compound & system & functional & remark & result \\
\hline
Ni(PF$_{3}$)$_{4}$/purge/SiH$_{3}$Cl/purge thermal ALD cycle for Ni$_{2}$Si on δ-Ni$_{2}$Si(100) (Ni-terminated, axes ordered b < a < c) & doses: 10 Pa for 2 s then 100 Pa for 10 s, with 5 s purges & a mean-field microkinetic model on optB88-vdW//rev-vdW-DF2 (worse than guessing on published processes) & this model missed its lab check; growth from the precursor alone may be false; saturation is unsure, as dense layers rebuild the surface; self-limited growth, off the film's composition, with solid SiP favoured; growth that counts as self-limited may still rise with the dose & net areal density of Ni atoms added per cycle at 400 °C 1.0 atoms/nm²; net areal density of Si atoms added per cycle at 400 °C 2.0 atoms/nm² \\
thermal ALD of NiSi on Ni/Si-terminated NiSi(111) from Ni(CH2CHCH2)2, then SiH3Cl & doses: 10 Pa for 2 s then 100 Pa for 10 s, with 5 s purges & a mean-field microkinetic model on r²SCAN+rVV10//rev-vdW-DF2 (worse than guessing on published processes) & this model missed its lab check; growth from the precursor alone may be false; the model has no sink for the precursor's carbon, so any that stays limits growth; unlimited, CVD-like growth from an endless supply of gas, off the film's composition, with solid C favoured; the precursor alone deposits more if its residues can form a compound & net areal density of Ni atoms added per cycle at 400 °C 2.4 atoms/nm²; net areal density of Si atoms added per cycle at 400 °C 0.044 atoms/nm² \\
thermally activated (plasma-free) ALD of NiSi$_{2}$ on NiSi$_{2}$(111) with Si termination, half-cycles in the order Ni(CO)$_{4}$, Si$_{3}$H$_{8}$ & doses: 10 Pa for 2 s then 100 Pa for 10 s, with 5 s purges & a mean-field microkinetic model on optB88-vdW//rev-vdW-DF2 (worse than guessing on published processes) & this model missed its lab check; growth from the precursor alone may be false; the model has no sink for the precursor's carbon, so any that stays limits growth; no growth of NiSi2, with solid SiO2 favoured; that may be false, as this functional puts deposition too far uphill; not yet steady & net areal density of Ni atoms added per cycle at 100 °C 0.00 atoms/nm²; net areal density of Si atoms added per cycle at 100 °C 0.0091 atoms/nm² \\